PBEsol gives rhombohedral Hg3Cu6As4S12 (R3) (-3% strain applied along the [0001] axis) a hole mass (harmonic mean over directions) of 0.217 m_e, an energy relative to the unstrained cell of 4.813 meV/atom and a uniaxial stress, positive in tension of -2.554 GPa.
r2SCAN gives tetragonal AgRbO (I4/mmm) (-1.5% equibiaxial strain in (001), other strain components zero) (remark: doubtful) a hole mass (harmonic mean over directions) of 3.666 m_e.